First-principles data

SrGa3 (space group R-3m) | PET-OMat-S (machine-learned potential) | E_form -0.33 eV per atom